Calculated properties

formula & symmetry & method & result \\
\hline
BaCaSiS4 & P2_1/m & r2SCAN+rVV10 & Vzz(Ba) -5.13 ×10²¹ V/m²; asymmetry parameter of the electric field gradient at Ba 0.97; magnitude of e²qQ/h at the Ba site 29.3 MHz; frequency of the uppermost Ba NQR line 16.8 MHz; Vzz(Ca) 1.83 ×10²¹ V/m²; asymmetry parameter of the electric field gradient at Ca 0.70 \\
ordered SrZr0.2Ti0.8O3 & P4/mmm & r2SCAN & Vzz(Zr) 17.0 ×10²¹ V/m²; asymmetry parameter of the electric field gradient at Zr 0.00; magnitude of e²qQ/h at the Zr site 72.5 MHz; frequency of the uppermost Zr NQR line 21.7 MHz \\
Rb2AgCrSe4 & Fddd & r2SCAN+rVV10 & Vzz(Rb) 1.62 ×10²¹ V/m²; asymmetry parameter of the electric field gradient at Rb 0.20; magnitude of e²qQ/h at the Rb site 5.22 MHz; frequency of the uppermost Rb NQR line 2.63 MHz; Vzz(Ag) -5.04 ×10²¹ V/m²; asymmetry parameter of the electric field gradient at Ag 0.04 \\
Ag2SiS3 & Cc & r2SCAN & Vzz(Si) -3.90 ×10²¹ V/m²; asymmetry parameter of the electric field gradient at Si 0.59 \\
BaNi4Ga6 & P-6m2 & r2SCAN & Vzz(Ba) -3.95 ×10²¹ V/m²; asymmetry parameter of the electric field gradient at Ba 0.00; magnitude of e²qQ/h at the Ba site 22.5 MHz; frequency of the uppermost Ba NQR line 11.3 MHz \\
LiInHfCl6 & P-31c & r2SCAN+rVV10 & Vzz(Li) -0.006 ×10²¹ V/m²; asymmetry parameter of the electric field gradient at Li 0.00; magnitude of e²qQ/h at the Li site 0.0056 MHz; frequency of the uppermost Li NQR line 0.0028 MHz; Vzz(In) -1.50 ×10²¹ V/m²; asymmetry parameter of the electric field gradient at In 0.00 \\
Y10RuAl3 & P6_3/mmc & r2SCAN & Vzz(Ru) 10.9 ×10²¹ V/m²; asymmetry parameter of the electric field gradient at Ru 0.00; magnitude of e²qQ/h at the Ru site 121 MHz; frequency of the uppermost Ru NQR line 36.2 MHz; Vzz(Al) -1.43 ×10²¹ V/m²; asymmetry parameter of the electric field gradient at Al 0.73 \\
Ca6P2NBr3 & C2/m & r2SCAN+rVV10 & Vzz(P) 1.29 ×10²¹ V/m²; asymmetry parameter of the electric field gradient at P 0.02; Vzz(N) 1.19 ×10²¹ V/m²; asymmetry parameter of the electric field gradient at N 0.00; magnitude of e²qQ/h at the N site 0.591 MHz; frequency of the uppermost N NQR line 0.443 MHz \\